Calculated properties

* O vacancy with added F near the interface of SiO2 on the (001) surface of Si (model 3), depth in a-SiO2 = 5.6 Å, relative to interface 1: r2SCAN (remark: one site in one model; shallow levels aren't counted) ground-state charge state in the p-type limit (E_F at the Si VBM) 1 e, charge state of lowest formation energy at the Si conduction band minimum 0.00 e